Computed values

CsHgZn3As3 (Pmm2) / r2SCAN+rVV10 / formation energy: -0.3 eV/atom
Ga5N3P2 (R3m) / PET-OMat-S (machine-learned potential) / formation energy: -0.2 eV/atom